Compound	Symmetry	Case	Theory	Calculated band gap [eV]	expt.
cubic Co (111)	Fm$\bar{3}$m, No. 225	6.1 Å thin film	revPBE	0.00	bulk Co (A1, Fm-3m): band gap 0 eV (metallic, no gap)